First-principles data

* β-Si3N4 [P63/m], interstitial Rh, net spin 0 μB at charge -1 and 1 μB at charge -2: r²SCAN (remark: one charge is never the lowest (negative U); this method missed its lab check) transition level above valence band (-1/-2) 4.75 eV, transition level below conduction band (-1/-2) 0.24 eV
* isolated system of one neutral indium atom and one neutral rhenium atom, lowest electronic state found, relative to the separate atoms: scalar-relativistic ωB97M-V (remark: not checked against measurements; lacks spin-orbit coupling, which matters here) interaction energy (1.8 Å apart) 9.900 eV, interaction energy (2 Å apart) 3.712 eV, interaction energy (2.2 Å apart) 1.122 eV, interaction energy (2.4 Å apart) -0.206 eV
* (2×1)-reconstructed Si(100) surface with each dimer atom capped by one H, Cl atom (in ClOS; bonded to S) of reacted SOCl2 (split into ClOS (on Si) and Cl (on Si)), coverage 0.85 per nm²: r²SCAN ΔSCF on r²SCAN+rVV10 geometries (remark: not checked against measurements; other products may be lower) initial-state part of the Cl 2p3/2 shift (relative to Cl bonded to S in gaseous SOCl2) -0.45 eV
* solid Ga(C13H20N2O2)Cl (C13H20N2O2 has SMILES CC([O-])=CC(C)=NCCCN=C(C)C=C(C)[O-]), molecular crystal, space group P-1, 2 formula units per primitive cell: rev-vdW-DF2 (remark: this method missed its lab check on differences between like compounds; this functional's sublimation energies depend on the pseudopotentials) static sublimation energy (no vibrations) 154.5 kJ/mol, sublimation enthalpy at 298 K (estimated as the static energy minus 2RT) 149.5 kJ/mol, energy to separate the crystal into unrelaxed molecules 167.7 kJ/mol, energy change of a free molecule on relaxing from its shape in the crystal -13.2 kJ/mol
* gaseous GeCl2(CO)⁻, doublet, anion of: carbonyldichlorogermanium: ωB97X-D3(BJ) Hirshfeld charge on the Ge atom 0.03 e, Hirshfeld charge on each Cl atom -0.34 e, Hirshfeld charge on the carbonyl ligand -0.35 e, Hirshfeld spin population on the Ge atom 0.33, Hirshfeld spin population on each Cl atom 0.02, Hirshfeld spin population on the carbonyl ligand 0.62
* IrAl [Pm-3m], interstitial S, under 1 bar of S2, if no compound forms: PBEsol on rescaled r²SCAN geometries (remark: not checked against measurements; the real crystal is probably full of vacancies, unlike this ideal one; the small cell strains the interstitial, raising its energy) log10 of the solubility in S atoms per host atom (100 °C) -79.1, log10 of the solubility in S atoms per host atom (400 °C) -45.8, log10 of the solubility in S atoms per host atom (800 °C) -30.3
* an O vacancy near the interface of SiO2 on relaxed Si0.25Ge0.75(001), 0.1 Å into the Si0.25Ge0.75 from interface 1, total charge 0, reaction: Si-Si + H2 → Si-H + H-Si: r²SCAN+rVV10 (remark: one path at one site in one model; the reactants have a lower arrangement; not checked against measurements) energy of the initial state relative to the neutral site alone and H2 in the gas 0.62 eV
* amorphous InGaZnO4 of low density (5.24 g/cm³), O atom (bonded to 1 In and 2 Ga; 3.80 Å from the defect) at interstitial H (charge -1; as a hydroxyl; nearest metals Ga at 2.5 Å, Ga at 2.7 Å, In at 2.7 Å, Ga at 3.3 Å and Zn at 3.3 Å): HSE06 on r²SCAN geometries (remark: such values missed their lab check; a learned potential made the glass; metals trap two of the electrons, and in HSE06 such forms are almost never as stable as charge +1; includes a lasting rearrangement of the glass) quadrupole coupling C_Q of ¹⁷O 4.52 MHz
* O-atom loss on electron ionization of gaseous SeO(OH)₂ (products: Se(OH)₂⁺ + O + 2 e⁻): B2GP-PLYP-D3(BJ)//ωB97X-D3(BJ) (remark: not checked against measurements) thermochemical threshold energy at 0 K 12.79 eV
* the gas-phase dissociative electron attachment e⁻ + Et2S2 → CH3CHSSCH2CH3 + H⁻, parent molecule: diethyl disulfide: CCSD(T)//ωB97X-D3(BJ) (remark: not checked against measurements) thermochemical threshold energy at 0 K 3.27 eV
* amorphous gallium-zinc oxide (1:5 Ga:Zn), O atom (bonded to 1 Ga and 2 Zn; 3.36 Å from the defect) at an O vacancy holding one H (charge -1; as H on metal; the missing O was bonded to 4 Zn; nearest metals Zn at 1.4 Å, Zn at 1.6 Å, Zn at 1.8 Å, Zn at 2.2 Å and Zn at 3.6 Å): LAK on r²SCAN geometries (remark: such values missed their lab check; a learned potential made the glass; metals trap two of the electrons, and in HSE06 such forms are almost never as stable as charge +1) quadrupole coupling C_Q of ¹⁷O 4.30 MHz
* reaction Al(N(CH3)2)(Me-amd)* → Al(N(CH3)2)* + Me-amd* on Al-terminated RuAl(100), Me-amd: N,N'-dimethylacetamidinate: rev-vdW-DF2 (remark: this method puts whole depositions too far uphill) reaction energy (each species adsorbed separately) -0.18 eV
* zinc-blende GeSi [F-43m], Bi on Si's site, ordered model, charge +1, no free-carrier scattering, 1e20 defects/cm³: HSE06 (partly with r²SCAN force constants) + T-matrix and Boltzmann transport (remark: the same calculation in r2SCAN missed its lab check on dopants that give free carriers; from a small supercell, whose images affect the defect strongly; the real, disordered material conducts heat much less well) reduction of the lattice thermal conductivity at 300 K 69 %, added thermal resistivity at 300 K 17 m K/kW
* tungsten silicide [I4/mmm], freestanding 0.8-nm-diameter nanowire oriented along the [100] direction, 12 atoms per repeat, as W4Si8: PBEsol on rescaled r²SCAN geometries density of states at the Fermi level 0.641 states/(eV atom)
* Al(Me-AMD)(C₂H₅)₂ adsorbed on Al/Co-terminated CoAl(110), Me-amd: N,N'-dimethylacetamidinate: optB88-vdW//rev-vdW-DF2 (remark: the same calculation in rev-vdW-DF2 missed its lab check) adsorption energy (negative if bound) -1.93 eV, formation energy (against Al(s), CH4(g), NH3(g) and H2(g)) 3.88 eV
* bare Ru(0001), C atom (bonded to 3 H and C; C-C 1.53 Å) of intact adsorbed AlEt3, coverage 0.99 per nm²: PBEsol ΔSCF on r²SCAN+rVV10 geometries (remark: its lab check passed, but had no case like this; partly dissociated, with a bond stretched by over 18%) core-level C 1s binding energy (from the Fermi level, calibrated to one measured line) 284.37 eV
* isolated system of one neutral nickel atom and one neutral niobium atom, lowest electronic state found, the interaction energy over the bare nuclei's repulsion: scalar-relativistic r²SCAN (remark: not checked against measurements) screening function (0.6 Å apart) 0.0365, screening function (0.7 Å apart) 0.0228, screening function (0.8 Å apart) 0.0146, screening function (0.9 Å apart) 0.00954, screening function (1 Å apart) 0.00633, screening function (1.1 Å apart) 0.00416
* NH₂-terminated α-cristobalite SiO₂(101) (4.9 NH₂/nm²), band of the umbrella of CH3 bonded to C (3 modes per cell) at the reacting site after the step N-H* + Hf(NEtMe)4 → N-Hf(NEtMe)3* + HNEtMe, 1.6 nm² cell: r²SCAN+rVV10 (remark: one of several forms of this termination; the product may have lower forms) share of the named motion in the band 75 %
* copper dialuminide [I4/mcm], free-standing (101) slab, 0.75 nm thick,, 12 atomic layers, both faces Al-terminated and cut 0.34 Å above the next Cu layer: PBEsol on rescaled r²SCAN geometries (remark: this method missed its lab check on elements' work functions) work function 4.54 eV
* dissociation step [MnCl(H₂O)₅]⁺ = [MnCl(OH)(H₂O)₄] + H⁺ (aqueous): ωB97M-V/SMD//B3LYP-D4 with no outer waters and a literature proton hydration energy (remark: this method missed its lab check; the method's mean absolute error on like measurements is 4.1 log units; a structure keeps a stray imaginary mode) pKa at 25 °C 13.4, standard Gibbs energy of reaction at 25 °C 76.6 kJ/mol
* loss of one H atom from adsorbed HCOOH to the Rh(211) surface, leaving HCOO* and H*: optB88-vdW//rev-vdW-DF2 (remark: the same calculation in rev-vdW-DF2 missed its lab check) activation barrier from the adsorbed reactant 0.38 eV, energy of the transition state relative to the gas-phase reactant -0.65 eV
* [PdCl₄]2− in water, square planar, singlet: B3LYP-D4/C-PCM with 12 explicit outer waters mean bond length from Pd to Cl 2.354 Å, number of hydrogen bonds donated to the outer waters 0.00, number of hydrogen bonds accepted from the outer waters 5
* a-Al₂O₃ with an OH site density of 7.2 sites/nm², dicarbonyl(methylcyclopentadienyl)(nitrosyl)molybdenum adsorbed on a full inhibitor layer of bis(dimethylamino)dimethylsilane (bound by SiMe2(NMe2)2 + H* → SiC4H12N* + C2H7N; 1.8 per nm²), less one molecule per cell,, 1.11 nm² cell: ωB97M-V//r²SCAN+rVV10 (remark: not checked against measurements; one patch of a glass that a learned potential made; the slab has a lower form) molecular adsorption energy (negative if bound) -1.25 eV
* polar orthorhombic ZrO₂ whose cation sites are 6.25% Al and 3.12% Ce, with 1.56% of the O sites vacant to compensate, stress-free, one quasi-random Zr29Al2CeO63 cell: DFT-LDA mean static permittivity (at fixed strain) 27.1, static permittivity along the long axis a (at fixed strain) 21.6, static permittivity along b (at fixed strain) 27.7, static permittivity along the polar axis c (at fixed strain) 31.9